Simulation summary

rev-vdW-DF2 gives the elementary step Mo(NH2)(OH)* → Mo(NH)(OH)* + H* on β-Mo2N(001) (Mo/N termination) (remark: the program warned about an electronic state) a N-H distance in the transition state (breaking bond) of 1.43 Å, a magnitude of the transition state's imaginary frequency (rigid slab) of 1332 cm-1, a net Bader charge on the adsorbate in the transition state of -0.64 e and a zero-point correction to the forward barrier of -0.21 eV.